First-principles data

According to PBE0-D3(BJ)//ωB97X-D3(BJ), the gas-phase dissociative ionization e⁻ + In(C5Me5)Me → In(C5Me5)⁺ + CH3 + 2 e⁻ (remark: not checked against measurements) has a thermochemical threshold at 0 K of 7.05 eV.
According to r2SCAN+rVV10, one Ga atom on free-standing monolayer 1H-WSe2 with a vacancy of one W and all its six Se neighbours (where it lands) (remark: this method missed its lab check) has a normal distance to the central plane of the 2D layer of 0.00 Å.
At the transition-state theory with Eckart tunneling on ωB97M-V//ωB97X-D3(BJ) level, the gas-phase protolysis TiF4 + HI → TiF3I + HF (remark: this method missed its lab check on rates) shows a common logarithm of the high-pressure limiting rate coefficient in cm³ molecule⁻¹ s⁻¹ at 100 °C of -22.6, a common logarithm of the high-pressure limiting rate coefficient in cm³ molecule⁻¹ s⁻¹ at 200 °C of -20.5, a common logarithm of the high-pressure limiting rate coefficient in cm³ molecule⁻¹ s⁻¹ at 300 °C of -19.1 and a common logarithm of the high-pressure limiting rate coefficient in cm³ molecule⁻¹ s⁻¹ at 400 °C of -18.1.
According to DLPNO-CCSD(T)/CBS//B3LYP-D4 plus ωB97M-V/SMD solvation, the aqueous cleavage of the Si-N bond of Si(NH2)F2-NHSiH3 (a cluster model of silicon nitride) by F⁻ (3 further explicit waters, etchant at 1 mol/L, associative path) (remark: this method missed its lab check; the change with temperature is unreliable; ωB97M-V's Si-N barriers are far below those from measured etch rates) has a log10 of the Eyring rate constant per bond (s⁻¹) at 80 °C and 1 M etchant of 1.8.
According to HSE06, the Ge–Al complex (GeSi–AlSi) in alpha-quartz silica (P3_221, no. 154) (charge 0, spin 1/2, about C1 symmetry, nucleus: O with 1 Si at 1.60 Å and 1 Al at 1.71 Å, 2.63 Å from the atom with the most spin) (remark: HSE06, which gave the structure, may spread the hole too far) has a principal component of A(¹⁷O) with the smallest absolute value of 4.47 MHz, a principal component of A(¹⁷O) with the second-largest magnitude of 4.88 MHz, a ¹⁷O HFC principal value Aii (greatest in magnitude) of -66.9 MHz and a core-polarization contribution to the ¹⁷O isotropic hyperfine coupling constant of 19.8 MHz.
According to transition-state theory on r2SCAN+rVV10, one NH3 molecule in a-SiCN:H with 39 at.% H (modeled as Si36N22C28H54) (at one cell's bottleneck, centred 1.88 Å from the nearest atom of the undisturbed glass, closest contact H to H 1.65 Å) (remark: not checked against measurements; the glass is a bond-switching model; may hold only below about 10^4 Pa; a lower path may be missing; uncertain by an order of magnitude or more; a real film may be far more permeable) has a log10 of that cell's dilute-gas permeability in mol/(m s Pa) at 25 °C of -18.5.
According to LC-ωPBE-D3(BJ)/SMD//B3LYP-D4 with no outer waters, the ligand exchange [TaO(OH)3(H2O)2] + C7H5NO4 → [Ta(C7H3NO4)(OH)3(H2O)] + 2 H2O in water (ligand, in any protonation state: dipicolinate) (remark: not checked against measurements, and ωB97M-V/SMD's mean absolute error on binding constants is 8.1 log units) has a log10(Keq) at T = 25 °C of 16.7.
According to ωB97M-V/SMD//B3LYP-D4, the aqueous cleavage of the Si-Cl bond of Si(SiH3)3-Cl (a cluster model of silicon after a halogen's etch) by HO2⁻ (keeping its O-O bond) (3 further explicit waters, etchant at 1 mol/L, associative path) (remark: this method missed its lab check) has a G(reactant complex) − G(separated reactants) at 25 °C of 38.5 kJ/mol, a ΔGIM relative to the sum of the isolated reactants (adduct intermediate, T = 25 °C) of 5.8 kJ/mol, a free energy of the second transition state (Si–Cl bond breaking and hydrogen transfer) with respect to the isolated reactants at 25 °C of 18.4 kJ/mol and a G_rel of the product complex (25 °C, reference: infinitely separated reactants) of -58.1 kJ/mol.
At the BEEF-vdW on rescaled rev-vdW-DF2 geometries level, hydrogen ingress at the stepped (321) face of molybdenum (the most weakly bound atom of an adsorbed layer of 10.8 H atoms/nm² (6 per cell), with the others left on the surface, from its most stable site on the surface to that up to 2.15 Å deep) (remark: not checked against measurements; a lower route may have been missed) shows an overall classical barrier height (ZPE excluded) of 1.33 eV.
At the ωB97M-V//PBE0-D3(BJ) level, the gas-phase reaction SnH3(NMe2) → SnH4 + MeN=CH2 (remark: not checked against measurements) shows a Δ‡H at 298 K (one step) of 262.8 kJ/mol, a Gibbs activation energy of the one-step reaction at 298 K and 1 bar of 264 kJ/mol, a Gibbs activation energy of the one-step reaction at 500 K and 1 bar of 264 kJ/mol and a Gibbs activation energy of the one-step reaction at 700 K and 1 bar of 265 kJ/mol.
At the r2SCAN+rVV10//rev-vdW-DF2 level, MoO2I2 (C2/c, no. 15) (remark: not checked against measurements; has imaginary modes) shows a heat of formation (from solid Mo and O₂ gas and I₂ gas) of -1.40 eV/atom.
At the harmonic transition-state theory on optB88-vdW//rev-vdW-DF2 level, the reaction Ru(cyclo[CH2CHCHCHCHCH])(C6H6)* → Ru(C6H6)* + cyclo[CH2CHCHCHCHCH]* on Ru/Si-terminated CsCl-type RuSi(110) (remark: the same calculation in rev-vdW-DF2 missed its lab check on barriers) shows a log₁₀ of the forward rate constant kf (s⁻¹) at 200 °C of 4.7, a log₁₀ of the forward rate constant kf (s⁻¹) at 300 °C of 6.4, a log₁₀ of the forward rate constant kf (s⁻¹) at 400 °C of 7.6 and a log₁₀(k_−1/s⁻¹), reverse step, per site with θ = 1 for each reacting adsorbate, T = 300 °C of -5.8.